DFT results

rev-vdW-DF2 gives the band of the twist of CH2 bonded to C and three Ru (one mode per cell) at the reacting site after the step ZnEt2 → ZnEt* + Et* on clean Ru(0001) surface (supercell cross-section 1.0 nm²) (remark: such values missed their lab check in r2SCAN+rVV10; the product may have lower forms) a harmonic frequency ω of 1325 1/cm.
rev-vdW-DF2 gives the band of the Si-O stretch of OH bonded to Si (mixed with the bend of OH bonded to Si; motion of the slab's own bonds; the lower in wavenumber of 2 such; 2 modes per cell) at the reacting site before the step O-H* + Ir(MeCp)(chd) → O-Ir(chd)* + MeCpH (chd = 1,3-cyclohexadiene) on α-cristobalite SiO2(101) with 4.9 single silanols per nm² (1.6 nm² cell) (remark: such values missed their lab check in r2SCAN+rVV10) an intensity-weighted mean harmonic frequency of 879 1/cm.